formula & theory & remark & result \\
\hline
hexagonal YB$_{2}$(11$\bar{2}$0)/cubic PbS(100) junction & r2SCAN+rVV10 & this method failed a lab check: work of separation & work of separation 1.75 J/m² \\
Pnma PdSi(101) on Pnma Sb2Se3(101) & r2SCAN+rVV10 & - & shortest distance across 2.32 Å; interface dipole -0.11 eV \\